Relaxed structures from a DFT study of Si on P's site at the In core of the 90° Shockley partial in InP (F-43m)

They can include metastable forms and reference structures, such as a clean host or a free molecule. Learned potentials proposed many of the starting structures, and made any amorphous part.

The defect in the dipole's cell (In288P287Si, charge +3), relaxed in r2SCAN:
576
Lattice="20.4103 -20.5032 0.021 22.9027 20.5032 -0.0398 0 0 16.707" pbc="T T T"
P 11.425 -10.695 0.017
In 28.28 -9.811 0.006
P 21.136 -7.261 0.01
P 28.305 -7.263 0.011
In 16.331 -6.405 0.006
In 23.544 -6.395 0.008
In 30.703 -6.421 0.03
P 30.781 -3.86 0.013
P 37.694 -3.924 -0.005
P 16.487 -3.844 0.015
P 23.691 -3.836 0.007
In 18.933 -2.99 0.017
In 26.098 -2.958 -0.001
P 19.312 -0.447 0.026
In 21.735 0.44 -0.003
P 36.884 2.931 -0.016
P 22.064 2.985 0.004
P 15.022 3.107 0.014
In 17.406 3.913 0.016
In 24.487 3.861 -0.005
P 31.885 6.347 0.034
P 24.597 6.415 -0.002
P 17.446 6.45 0.019
In 34.31 7.228 -0.013
In 12.681 7.298 -0.005
In 19.844 7.288 0.004
In 27.021 7.256 -0.003
P 12.657 9.824 -0.002
P 19.843 9.835 0.008
P 27.053 9.817 -0.013
In 15.056 10.651 0.042
In 22.241 10.69 -0.01
In 29.475 10.663 -0.006
P 22.182 13.247 -0.021
In 17.398 14.034 -0.003
In 31.867 3.77 0.11
P 15.01 13.192 0.094
In 14.567 0.6 0.237
In 33.184 -3.082 0.289
P 33.933 -0.613 0.896
In 12.056 0.65 1.503
P 36.007 -0.629 1.732
In 12.671 -6.319 2.049
P 12.745 -3.714 1.977
P 7.131 -0.473 2.006
P 30.044 -0.498 2.009
In 4.667 0.433 2.02
In 25.373 0.445 2
In 40.859 0.447 2.015
P 4.399 2.984 2.046
P 11.469 3.083 2.013
In 6.74 3.934 2.011
P 20.837 16.643 2.048
In 23.22 17.506 2.032
P 22.869 20.059 2.003
P 17.633 -17.509 2.074
In 20.036 -16.645 2.073
P 19.915 -14.094 2.081
P 27.09 -14.041 2.073
In 15.028 -13.272 2.09
In 22.312 -13.231 2.08
P 15.038 -10.691 2.09
P 22.287 -10.68 2.087
P 29.454 -10.666 2.097
In 31.864 -9.876 2.101
In 10.219 -9.797 2.104
In 17.462 -9.828 2.095
In 24.681 -9.811 2.089
P 17.518 -7.259 2.106
P 24.721 -7.262 2.092
P 31.845 -7.347 2.101
P 10.237 -7.206 2.083
In 19.944 -6.407 2.101
In 27.119 -6.415 2.092
P 5.204 -3.85 2.08
P 27.225 -3.861 2.083
P 20.098 -3.845 2.114
In 36.513 -3.14 2.098
In 7.639 -3.038 2.097
In 15.279 -2.962 2.082
In 22.524 -2.969 2.093
In 29.621 -3.036 2.097
P 22.924 -0.428 2.072
In 18.237 0.432 2.149
P 18.503 2.982 2.108
P 25.704 2.989 2.069
In 35.546 3.709 2.072
In 28.162 3.818 2.074
In 20.906 3.855 2.099
In 13.837 3.995 2.065
P 35.513 6.304 2.062
P 21.004 6.409 2.095
P 28.242 6.385 2.08
P 13.856 6.511 2.099
In 30.677 7.224 2.125
In 9.071 7.308 2.063
In 16.271 7.291 2.108
In 23.409 7.275 2.088
P 16.253 9.826 2.125
P 23.435 9.833 2.081
P 30.706 9.807 2.085
In 18.648 10.673 2.098
In 25.847 10.68 2.074
P 18.589 13.222 2.095
P 25.804 13.244 2.059
In 20.976 14.086 2.071
In 28.221 14.083 2.055
In 34.227 -6.527 2.229
P 15.836 -0.452 2.183
P 33.035 2.878 2.247
P 34.163 -3.993 2.412
In 32.349 0.413 2.648
P 12.077 -0.374 3.955
P 39.569 -0.44 4.028
In 28.821 0.426 4.041
In 37.085 0.424 3.977
In 11.589 -2.922 4.123
P 3.556 -0.461 4.12
P 26.432 -0.44 4.139
In 1.134 0.434 4.122
In 7.815 0.671 4.094
P 14.912 2.987 4.146
P 36.857 2.964 4.139
P 7.938 3.149 4.132
In 39.291 3.839 4.115
In 10.359 3.938 4.108
P 10.268 6.467 4.147
P 29.5 13.289 4.143
In 24.578 14.08 4.147
P 24.435 16.641 4.123
In 19.634 17.524 4.122
P 21.235 -17.52 4.161
In 23.617 -16.644 4.159
P 16.279 -14.105 4.171
P 23.506 -14.099 4.169
In 18.694 -13.245 4.168
In 25.885 -13.221 4.169
P 11.425 -10.699 4.185
P 18.679 -10.687 4.176
P 25.854 -10.682 4.178
In 13.834 -9.786 4.171
In 21.088 -9.827 4.176
In 28.248 -9.848 4.181
P 21.14 -7.271 4.183
P 28.248 -7.317 4.184
P 13.866 -7.195 4.16
In 30.661 -6.58 4.195
In 16.316 -6.38 4.193
In 23.545 -6.402 4.18
In 9.026 -6.315 4.172
P 30.639 -4.063 4.171
P 37.701 -3.902 4.2
P 16.431 -3.81 4.212
P 23.686 -3.848 4.178
P 9.051 -3.692 4.154
In 3.933 -3.02 4.157
In 18.902 -2.975 4.196
In 26.091 -2.985 4.17
In 14.619 0.428 4.227
In 21.773 0.436 4.191
P 29.354 2.943 4.184
P 22.083 2.984 4.179
In 17.326 3.842 4.185
In 24.506 3.853 4.162
P 31.88 6.341 4.238
P 17.411 6.396 4.195
P 24.614 6.414 4.168
In 34.311 7.217 4.155
In 12.664 7.314 4.184
In 19.814 7.254 4.182
In 27.035 7.269 4.165
P 12.642 9.842 4.186
P 19.831 9.808 4.182
P 27.077 9.838 4.16
In 15.057 10.628 4.22
In 22.229 10.674 4.17
In 29.5 10.702 4.167
P 22.176 13.232 4.159
In 17.397 14.048 4.188
P 19.329 -0.438 4.261
In 31.85 3.764 4.33
P 15.027 13.162 4.269
In 32.924 -3.118 4.492
P 32.247 -0.633 5.128
P 30.168 -0.631 5.952
P 36.125 -0.502 6.125
In 40.805 0.435 6.119
In 11.383 0.643 6.127
P 22.837 20.061 6.144
P 17.606 -17.517 6.246
In 20.016 -16.654 6.246
P 5.208 -3.851 6.235
In 29.581 -3.123 6.245
In 7.64 -3.025 6.208
P 7.134 -0.458 6.204
In 4.675 0.437 6.212
P 4.404 2.987 6.224
P 11.47 3.133 6.246
In 28.127 3.848 6.246
P 35.563 6.391 6.243
In 9.072 7.311 6.233
In 25.85 10.674 6.249
P 25.807 13.239 6.233
In 20.974 14.091 6.243
In 28.223 14.081 6.231
P 20.827 16.649 6.213
In 23.211 17.51 6.205
P 19.903 -14.101 6.26
P 27.092 -14.04 6.262
In 15.071 -13.227 6.261
In 22.302 -13.238 6.259
P 15.054 -10.658 6.257
P 22.278 -10.686 6.268
P 29.455 -10.661 6.268
In 31.86 -9.854 6.299
In 10.22 -9.803 6.272
In 17.478 -9.819 6.264
In 24.672 -9.82 6.268
P 17.531 -7.258 6.266
P 24.707 -7.272 6.273
P 31.846 -7.322 6.306
P 10.234 -7.212 6.263
In 19.954 -6.407 6.271
In 27.108 -6.443 6.278
In 12.668 -6.334 6.267
P 20.106 -3.85 6.271
P 27.189 -3.894 6.272
P 12.734 -3.73 6.277
In 22.53 -2.977 6.268
In 36.506 -3.047 6.272
In 15.243 -2.933 6.317
P 22.927 -0.437 6.28
In 18.086 0.438 6.325
In 25.342 0.458 6.256
P 18.481 2.977 6.274
P 25.684 2.999 6.261
In 20.897 3.843 6.262
In 35.643 3.834 6.269
In 6.744 3.935 6.257
In 13.904 3.93 6.262
P 21.001 6.401 6.267
P 28.231 6.406 6.261
P 13.85 6.46 6.261
In 30.664 7.249 6.303
In 16.258 7.276 6.285
In 23.409 7.266 6.256
P 16.248 9.814 6.307
P 23.436 9.826 6.256
P 30.701 9.823 6.263
In 18.646 10.658 6.27
P 18.594 13.205 6.266
In 34.24 -6.518 6.373
P 15.593 -0.377 6.432
P 33.222 2.936 6.427
P 34.19 -3.979 6.487
In 33.845 0.462 6.816
P 10.538 -0.5 8.193
In 29.12 0.434 8.194
In 37.363 0.401 8.159
P 21.229 -17.52 8.33
In 23.611 -16.64 8.331
P 23.515 -14.09 8.343
In 25.891 -13.19 8.346
P 13.889 -7.227 8.341
P 37.694 -3.924 8.349
P 8.854 -3.849 8.313
In 3.947 -3.025 8.331
In 11.29 -3.019 8.304
P 3.533 -0.468 8.286
P 39.754 -0.455 8.259
P 26.628 -0.432 8.269
In 1.095 0.43 8.283
In 21.735 0.44 8.346
In 8.195 0.521 8.299
P 36.884 2.931 8.338
P 29.389 2.971 8.312
P 7.958 3.052 8.308
In 24.487 3.861 8.347
In 39.292 3.852 8.311
In 10.3 3.998 8.335
P 10.268 6.511 8.324
In 34.31 7.228 8.335
In 12.681 7.298 8.35
P 27.053 9.817 8.343
In 22.241 10.69 8.344
P 22.182 13.247 8.332
P 29.442 13.231 8.329
In 24.586 14.088 8.323
P 24.44 16.649 8.29
In 19.64 17.493 8.312
P 16.281 -14.094 8.353
In 18.696 -13.236 8.352
P 11.425 -10.695 8.361
P 18.675 -10.676 8.358
P 25.878 -10.65 8.355
In 13.839 -9.806 8.352
In 21.085 -9.819 8.357
In 28.28 -9.811 8.36
P 21.136 -7.261 8.365
P 28.305 -7.263 8.365
In 8.96 -6.419 8.359
In 16.331 -6.405 8.357
In 23.544 -6.395 8.362
In 30.703 -6.421 8.384
P 30.781 -3.86 8.367
P 16.486 -3.844 8.356
P 23.691 -3.836 8.361
In 18.933 -2.989 8.363
In 26.098 -2.958 8.352
P 19.312 -0.447 8.371
P 22.064 2.985 8.356
P 15.024 3.107 8.369
In 17.407 3.914 8.371
P 31.885 6.347 8.386
P 24.597 6.415 8.351
P 17.447 6.451 8.373
In 19.844 7.288 8.358
In 27.021 7.256 8.352
P 12.657 9.825 8.352
P 19.843 9.835 8.361
In 15.056 10.651 8.396
In 29.474 10.663 8.355
P 15.01 13.192 8.447
In 17.398 14.034 8.35
In 31.867 3.77 8.462
In 33.185 -3.083 8.643
In 14.562 0.601 8.598
P 33.934 -0.614 9.251
In 12.064 0.653 9.886
P 36.008 -0.629 10.086
P 12.769 -3.708 10.336
P 7.09 -0.467 10.342
P 17.633 -17.509 10.426
In 20.035 -16.645 10.426
P 19.915 -14.094 10.435
P 27.09 -14.047 10.427
In 15.027 -13.27 10.443
In 22.311 -13.23 10.432
P 15.036 -10.69 10.444
P 22.286 -10.679 10.44
In 17.459 -9.826 10.447
In 24.681 -9.811 10.443
P 24.72 -7.262 10.447
P 10.237 -7.225 10.44
In 27.119 -6.414 10.446
In 12.659 -6.311 10.403
P 27.224 -3.861 10.437
P 5.196 -3.847 10.417
In 15.286 -2.96 10.428
In 22.521 -2.969 10.445
P 30.043 -0.498 10.362
P 22.922 -0.428 10.423
In 4.651 0.446 10.369
In 25.372 0.444 10.352
In 40.862 0.447 10.367
P 4.392 2.994 10.4
P 25.703 2.987 10.422
P 11.471 3.089 10.368
In 35.546 3.711 10.425
In 28.161 3.816 10.427
In 6.74 3.926 10.368
In 13.84 3.997 10.421
P 35.511 6.306 10.413
P 21.005 6.409 10.448
P 28.241 6.382 10.433
In 9.069 7.307 10.417
In 23.409 7.275 10.442
P 23.434 9.832 10.435
P 30.707 9.802 10.441
In 25.846 10.68 10.431
P 18.59 13.223 10.448
P 25.805 13.243 10.414
In 20.977 14.087 10.425
In 28.224 14.088 10.427
P 20.842 16.644 10.401
In 23.227 17.505 10.385
P 22.872 20.059 10.352
P 29.454 -10.666 10.451
In 31.864 -9.877 10.455
In 10.221 -9.801 10.451
P 17.515 -7.257 10.46
P 31.846 -7.347 10.455
In 19.941 -6.406 10.454
P 20.095 -3.844 10.464
In 36.514 -3.14 10.453
In 7.641 -3.037 10.467
In 29.62 -3.036 10.451
P 15.852 -0.451 10.53
In 18.246 0.433 10.498
P 18.507 2.983 10.461
In 20.909 3.856 10.452
P 13.858 6.513 10.453
In 30.676 7.223 10.479
In 16.272 7.292 10.462
P 16.254 9.828 10.478
In 18.649 10.674 10.452
In 34.228 -6.527 10.582
P 33.035 2.878 10.6
P 34.164 -3.993 10.767
In 32.348 0.414 11.002
P 12.152 -0.378 12.312
In 37.087 0.425 12.331
P 39.572 -0.439 12.381
In 28.819 0.425 12.395
P 21.231 -17.521 12.515
In 23.609 -16.637 12.512
P 16.278 -14.104 12.524
P 23.504 -14.093 12.523
In 18.693 -13.244 12.522
In 25.886 -13.223 12.522
P 11.423 -10.701 12.538
P 18.676 -10.685 12.529
P 25.855 -10.683 12.531
In 13.829 -9.781 12.524
In 21.086 -9.826 12.53
In 28.248 -9.848 12.535
P 21.138 -7.269 12.536
P 28.248 -7.317 12.538
P 13.861 -7.192 12.513
In 30.661 -6.58 12.548
In 16.308 -6.376 12.546
In 23.543 -6.401 12.534
In 9.031 -6.264 12.526
P 30.638 -4.063 12.524
P 23.683 -3.846 12.532
Si 9.066 -3.665 12.508
In 3.945 -3.021 12.51
In 18.9 -2.975 12.549
In 26.088 -2.985 12.524
In 11.561 -2.916 12.475
P 3.551 -0.459 12.474
P 26.43 -0.44 12.492
In 1.134 0.432 12.475
In 21.775 0.435 12.545
In 7.772 0.646 12.45
P 29.353 2.941 12.538
P 14.925 2.995 12.5
P 22.083 2.982 12.533
P 36.857 2.966 12.493
P 7.935 3.131 12.486
In 17.334 3.848 12.539
In 39.291 3.84 12.468
In 10.351 3.935 12.462
In 24.505 3.85 12.516
P 17.415 6.401 12.549
P 24.611 6.41 12.522
P 10.265 6.465 12.501
In 34.31 7.218 12.508
In 12.662 7.313 12.538
In 19.817 7.257 12.536
In 27.032 7.263 12.518
P 12.642 9.841 12.54
P 19.832 9.81 12.535
P 27.072 9.828 12.513
In 22.23 10.676 12.524
In 29.493 10.7 12.52
P 22.177 13.234 12.512
P 29.509 13.271 12.497
In 17.397 14.048 12.542
In 24.579 14.082 12.5
P 24.441 16.643 12.477
In 19.638 17.524 12.476
P 37.704 -3.901 12.553
P 16.432 -3.807 12.565
P 19.334 -0.438 12.613
In 14.651 0.437 12.581
P 31.879 6.34 12.591
In 15.057 10.628 12.573
P 15.027 13.162 12.623
In 31.849 3.763 12.683
In 32.924 -3.118 12.845
P 32.246 -0.633 13.481
P 30.167 -0.631 14.305
In 7.643 -3.024 14.545
P 36.126 -0.502 14.478
In 40.808 0.434 14.474
In 11.397 0.644 14.452
P 22.84 20.062 14.501
P 17.605 -17.517 14.6
In 20.015 -16.654 14.6
P 19.902 -14.1 14.613
P 27.092 -14.044 14.615
In 15.07 -13.225 14.615
In 22.301 -13.237 14.614
P 15.051 -10.656 14.61
P 22.277 -10.685 14.622
P 29.455 -10.661 14.621
In 10.222 -9.806 14.631
In 17.476 -9.817 14.617
In 24.672 -9.82 14.62
P 17.528 -7.256 14.619
P 24.706 -7.272 14.626
P 10.234 -7.23 14.613
In 19.951 -6.405 14.625
In 27.107 -6.443 14.631
In 12.657 -6.326 14.62
P 27.187 -3.894 14.625
P 5.202 -3.848 14.605
P 20.102 -3.849 14.627
P 12.759 -3.725 14.624
In 29.58 -3.123 14.598
In 22.527 -2.977 14.623
In 36.507 -3.046 14.625
P 7.09 -0.451 14.577
P 22.926 -0.437 14.636
In 4.657 0.451 14.569
In 25.341 0.457 14.611
P 4.395 2.998 14.578
P 18.485 2.978 14.628
P 25.684 2.998 14.615
P 11.47 3.134 14.599
In 20.899 3.844 14.616
In 28.127 3.846 14.6
In 35.642 3.836 14.624
In 6.743 3.928 14.606
In 13.903 3.93 14.612
P 21.002 6.402 14.621
P 28.23 6.403 14.615
P 35.561 6.393 14.599
P 13.851 6.46 14.614
In 9.07 7.31 14.586
In 16.259 7.277 14.638
In 23.409 7.265 14.609
P 23.436 9.825 14.609
P 30.702 9.818 14.614
In 18.647 10.659 14.623
In 25.848 10.674 14.599
P 18.595 13.205 14.62
P 25.808 13.238 14.586
In 20.975 14.092 14.596
In 28.226 14.086 14.566
P 20.832 16.65 14.568
In 23.218 17.51 14.559
In 31.86 -9.854 14.652
P 31.846 -7.323 14.66
In 34.24 -6.518 14.726
In 15.25 -2.934 14.678
In 18.097 0.438 14.681
In 30.663 7.248 14.656
P 16.249 9.815 14.661
P 34.19 -3.979 14.84
P 15.612 -0.378 14.788
P 33.222 2.936 14.78
In 33.845 0.463 15.169
P 10.535 -0.5 16.516
In 29.12 0.434 16.548
In 37.363 0.401 16.512
In 11.29 -3.018 16.624
P 3.533 -0.467 16.648
P 39.753 -0.455 16.613
P 26.629 -0.432 16.623
In 1.095 0.43 16.644
In 8.194 0.522 16.637
P 21.229 -17.519 16.686
In 23.61 -16.64 16.688
P 16.281 -14.094 16.706
P 23.514 -14.09 16.699
In 18.696 -13.236 16.705
In 25.891 -13.19 16.697
P 18.675 -10.676 16.71
P 25.878 -10.65 16.707
In 13.839 -9.806 16.707
In 21.085 -9.819 16.71
P 13.889 -7.227 16.692
In 8.961 -6.419 16.694
P 8.855 -3.85 16.701
In 3.948 -3.025 16.681
P 29.389 2.971 16.666
P 7.957 3.053 16.664
In 39.293 3.852 16.665
In 10.3 3.997 16.686
P 10.268 6.51 16.677
P 29.442 13.231 16.672
In 24.586 14.088 16.671
P 24.441 16.649 16.654
In 19.64 17.493 16.664
